formula  symmetry  theory  remark  TaPd2Au–TaNi2Au mixing energy (I4/mmm endmembers as reference) [meV atom⁻¹]
TaNiPdAu  #22  EAM (force field)  -  32.11
Ta2Ni3PdAu2  #21  DFT-LDA  doubtful: it includes the strain energy of another functional's geometry  30.21